DFT results

dissociation of adsorbed CH₃CH(CH₃)OH into adsorbed CH₃CH(CH₃)O and H on PF₃-precovered Ru(0001) (2.9 PF₃ per nm²), surface cell area 1.02 nm² by RPBE//rev-vdW-DF2 -> reaction barrier measured from the adsorbed reactant 0.99 eV, ΔETS relative to the clean surface (gas-phase reference for both) 0.12 eV
CHCCCO* → CHCC* + CO* on Ir(100) by rev-vdW-DF2 (remark: this method missed its lab check) -> reaction barrier measured from the adsorbed reactant 0.49 eV